Computed values

r2SCAN+rVV10 gives CF₃ adsorbate on the (0001) surface of α-quartz SiO₂ with a geminal silanol coverage of 9.7 per nm² (adsorbed as the whole molecule, 0.70 per square nanometre) a shortest nonbonded distance from adsorbate F to surface Si of 3.23 Å and a largest change in C-F bond length on adsorption of 0.008 Å.